{"formula": "Cu2SiS3", "sg": "Cmc2_1", "case": "Ni_Cu, 1-in-12 replacement", "xc": "HSE06 hybrid DFT", "cell parameter a [Å]": 6.429, "unit-cell edge length b [Å]": 10.98, "unit cell dimension c [Å]": 6.064, "mean distance between the dopant and its 4 nearest neighbours [Å]": 2.312, "change in cell volume per atom [%]": -0.161}
{"formula": "Re3SnS4Te4", "sg": "R3m", "case": "P_S (next to 3 Re), 1-in-16 replacement", "xc": "r2SCAN meta-GGA", "cell parameter a [Å]": 7.080, "unit cell dimension c [Å]": 20.75, "mean distance between the dopant and its 3 nearest neighbours [Å]": 2.376, "change in cell volume per atom [%]": 0.072}
{"formula": "BaMoO3", "sg": "P6_3/mmc", "case": "Bi_Mo, 1-in-8 replacement", "xc": "r2SCAN meta-GGA", "cell parameter a [Å]": 5.868, "unit cell dimension c [Å]": 9.759, "mean distance between the dopant and its 6 nearest neighbours [Å]": 2.357, "change in cell volume per atom [%]": 5.474}
{"formula": "In3Ga3PSb5", "sg": "Cm", "case": "Hg_In (next to 1 P and 3 Sb), 1-in-9 replacement", "xc": "r2SCAN meta-GGA", "cell parameter a [Å]": 14.60, "unit-cell edge length b [Å]": 4.360, "unit cell dimension c [Å]": 12.55, "mean distance between the dopant and its 4 nearest neighbours [Å]": 2.741, "change in cell volume per atom [%]": -0.380}
{"formula": "Fe2CoGe", "sg": "F-43m", "case": "Cu_Fe (next to 4 Fe and 4 Ge), with 12.5% copper", "xc": "r2SCAN meta-GGA", "cell parameter a [Å]": 5.713, "mean distance between the dopant and its 8 nearest neighbours [Å]": 2.501, "change in cell volume per atom [%]": 1.065}
{"formula": "In5N2As3", "sg": "Imm2", "case": "S_As (site 1 of 2), 1-in-9 replacement", "xc": "r2SCAN meta-GGA", "cell parameter a [Å]": 3.974, "unit-cell edge length b [Å]": 20.41, "unit cell dimension c [Å]": 5.524, "mean distance between the dopant and its 4 nearest neighbours [Å]": 2.625, "change in cell volume per atom [%]": 0.011}
{"formula": "KMgTlSiTe4", "sg": "I222", "xc": "HSE06 hybrid DFT", "cell parameter a [Å]": 7.095, "unit-cell edge length b [Å]": 8.558, "unit cell dimension c [Å]": 8.635}
{"formula": "Sc2Hf2Ir3", "sg": "R-3m", "case": "Pd_Ir (11-fold site), 1-in-21 replacement", "xc": "r2SCAN meta-GGA", "cell parameter a [Å]": 4.542, "unit cell dimension c [Å]": 22.40, "mean distance between the dopant and its 11 nearest neighbours [Å]": 2.921, "change in cell volume per atom [%]": 0.311}